formula, case, theory, remark, minimum energy thermochemically required for the reaction at 0 K [eV]
IrF⁺ + F + 2e⁻ channel in electron ionization of gaseous IrF₂, -, B2GP-PLYP-D3(BJ)//ωB97X-D3(BJ), not checked against measurements, 14.25
the gas-phase dissociative ionization e⁻ + GeMe2Cl → GeMe2 + Cl⁺ + 2 e⁻, -, CCSD(T)//ωB97X-D3(BJ), not checked against measurements; a structure keeps a stray imaginary mode, 15.99
the gas-phase ion-pair formation e⁻ + Si(SiH3)Cl → Si(SiH3)⁺ + Cl⁻ + e⁻, -, PBE0-D3(BJ)//ωB97X-D3(BJ), not checked against measurements, 8.52
the gas-phase ion-pair formation e⁻ + Ru(CO)2(NH3) → Ru(CO)(NH3)⁻ + CO⁺ + e⁻, -, B2GP-PLYP-D3(BJ)//ωB97X-D3(BJ), not checked against measurements; spin-contaminated; an electronic state is unsure, 15.75
electron-induced loss of a singly charged hydrogen cation from gas-phase CH₃CHF leaving neutral C₂H₃F and 2 free electrons, parent molecule: 1-fluoroethyl radical, ωB97M-V//ωB97X-D3(BJ), not checked against measurements, 14.98
OH⁻ + Te DEA channel of gaseous Te(OH), -, PBE0-D3(BJ)//ωB97X-D3(BJ), not checked against measurements, 1.01
electron-induced loss of a singly charged hydrogen cation from gas-phase GeH₂Cl leaving neutral GeHCl and 2 free electrons, -, PBE0-D3(BJ)//ωB97X-D3(BJ), not checked against measurements, 15.55
gas-phase dissociative ionization e⁻ + AlMe2(AsH3) → AlMe2⁺ + AsH3 + 2 e⁻, -, PBE0-D3(BJ)//ωB97X-D3(BJ), not checked against measurements, 6.57
gas-phase dissociative ionization e⁻ + LaCl2(OiPr) → LaCl(OiPr) + Cl⁺ + 2 e⁻, -, r²SCAN-D4//ωB97X-D3(BJ), not checked against measurements, 18.26
gas-phase dissociative electron attachment e⁻ + SnCl3(NHtBu) → SnCl2(NHtBu)⁻ + Cl, -, ωB97M-V//ωB97X-D3(BJ), not checked against measurements, 0.25
gas-phase dissociative electron attachment e⁻ + AlMe2(NEt2) → AlMe2 + NEt2⁻, -, ωB97M-V//ωB97X-D3(BJ), not checked against measurements, 3.44
dissociative ionization of gaseous CF₃CH=CHCF₃ to CF₃CHCHCF₂⁺ + F + 2e⁻ by electron impact, "parent molecule: (E)-1,1,1,4,4,4-hexafluoro-2-butene", ωB97M-V//ωB97X-D3(BJ), -, 13.00
the gas-phase ion-pair formation e⁻ + B(CH2Ph)Cl2 → B(CH2Ph)Cl⁺ (rearranged) + Cl⁻ + e⁻, -, ωB97M-V//ωB97X-D3(BJ), not checked against measurements, 7.81
the gas-phase dissociative ionization e⁻ + Ir(hfac)(C2H4) → Ir(hfac)⁺ + C2H4 + 2 e⁻, hfac: hexafluoroacetylacetonato, r²SCAN-D4//ωB97X-D3(BJ), not checked against measurements, 10.56
gas-phase dissociative ionization e⁻ + SiH2(iBu) → SiH(iBu) + H⁺ + 2 e⁻, -, CCSD(T)//ωB97X-D3(BJ), not checked against measurements, 16.45
the gas-phase dissociative electron attachment e⁻ + MoOCl(OiPr) → MoCl(OiPr) + O⁻, -, r²SCAN-D4//ωB97X-D3(BJ), not checked against measurements, 5.36
gas-phase electron-impact dissociative ionization Si(NiPr₂) + e⁻ → NiPr₂⁺ (rearranged) + Si + 2e⁻, -, r²SCAN-D4//ωB97X-D3(BJ), not checked against measurements, 8.99
the gas-phase ion-pair formation e⁻ + In(OAc)2 → In(OAc)⁺ + OAc⁻ + e⁻, -, r²SCAN-D4//ωB97X-D3(BJ), not checked against measurements, 7.76
CF⁺ + Br + 2e⁻ channel in electron ionization of gaseous CFBr, -, ωB97M-V//ωB97X-D3(BJ), -, 11.75
electron-induced loss of a singly charged hydrogen cation from gas-phase CaH₂ leaving neutral CaH and 2 free electrons, -, ωB97M-V//ωB97X-D3(BJ), not checked against measurements, 16.13
the gas-phase ion-pair formation e⁻ + Ru(CO)3(NCMe) → Ru(CO)3⁻ + MeCN⁺ + e⁻, NCMe: acetonitrile, B2GP-PLYP-D3(BJ)//ωB97X-D3(BJ), not checked against measurements, 11.66
MoO₂F + Cl⁻ channel of DEA to gaseous MoO₂FCl, -, r²SCAN-D4//ωB97X-D3(BJ), not checked against measurements, 0.86
the gas-phase dissociative ionization e⁻ + SiCl2(NCMe) → SiCl2⁺ + MeCN + 2 e⁻, NCMe: acetonitrile, r²SCAN-D4//ωB97X-D3(BJ), not checked against measurements, 9.83
gas-phase dissociative ionization e⁻ + GeMeEt → GeEt⁺ + CH3 + 2 e⁻, -, r²SCAN-D4//ωB97X-D3(BJ), not checked against measurements, 9.43
dissociative electron capture by gaseous Ti(SiH₃)Cl₃ to give Ti(SiH₃)Cl₂⁻ and atomic chlorine, -, B2GP-PLYP-D3(BJ)//ωB97X-D3(BJ), not checked against measurements, 2.30
gas-phase dissociative electron attachment e⁻ + InMe(OH)2 → InMe(OH) + OH⁻, -, CCSD(T)//ωB97X-D3(BJ), not checked against measurements, 2.03
the gas-phase dissociative electron attachment e⁻ + Ag(MeCp) → Ag⁻ + MeCp, -, PBE0-D3(BJ)//ωB97X-D3(BJ), not checked against measurements, 0.21
gas-phase dissociative electron attachment e⁻ + Ge(allyl)Cl3 → GeCl3 + allyl⁻, -, B2GP-PLYP-D3(BJ)//ωB97X-D3(BJ), not checked against measurements, 2.28
the gas-phase dissociative ionization e⁻ + GaMeEt → GaEt⁺ + CH3 + 2 e⁻, -, B2GP-PLYP-D3(BJ)//ωB97X-D3(BJ), not checked against measurements, 8.77
dissociative electron capture by gaseous SiHFClBr to give SiHFCl⁻ and atomic bromine, -, r²SCAN-D4//ωB97X-D3(BJ), not checked against measurements, 2.17
the gas-phase dissociative ionization e⁻ + BeF2 → BeF⁺ + F + 2 e⁻, -, ωB97M-V//ωB97X-D3(BJ), not checked against measurements, 16.12
the gas-phase dissociative electron attachment e⁻ + Pd(allyl) → Pd + allyl⁻, -, B2GP-PLYP-D3(BJ)//ωB97X-D3(BJ), not checked against measurements, 1.31